First-principles data

Within r2SCAN+rVV10 + harmonic transition-state theory on rescaled rev-vdW-DF2 geometries and vibrations, inward hopping of N atoms at the CoSi(100) surface with Co/Si termination (5.1 N/nm² adlayer (4/cell), weakest-bound atom, subsurface ≤ 2.15 Å deep → 2.15–4.3 Å deep, most stable site of each range, rest on the surface) (remark: not checked against measurements; the slab may have a lower magnetic state; magnetic, but relaxed without spin; the saddle leads to a state with another adatom moved) is found to have a log10 of the rate constant in s⁻¹ (200 °C) of -15.7, a log10 of the rate constant in s⁻¹ (300 °C) of -10.7 and a log10 of the rate constant in s⁻¹ (400 °C) of -7.1.

Within PBEsol on HSE06 geometries, Mg(Hf)-La(Hf) in HfO4Zr (#7) (polar orthorhombic phase, Hf and Zr in alternate (001) planes, charge 0, spin 1/2, about C1 symmetry, nucleus: Mg with 6 O at 2.00 to 2.27 Å, part of the defect, 3.09 Å from the atom with the most spin) (remark: a lower, rearranged state exists) is found to have a quadrupole coupling eQVzz/h of ²⁵Mg of 8.89 MHz and a net spin on the atom (in its Voronoi cell) of 0.001 electrons.